DFT results

We ran r²SCAN on eta-Ti3N2 [R-3m] (at 20 GPa) and found that its density of states within about 0.2 eV of the Fermi level is 0.377 states/eV per atom.
We ran PBEsol on TaWMo [Amm2, No. 38] and found that its density of states within about 0.2 eV of the Fermi level is 0.461 states/eV per atom, its Drude plasma energy (mean over directions) is 7.351 eV and its resistivity times mean free path, ρλ (mean over directions) is 8.186 10⁻¹⁶ Ω m².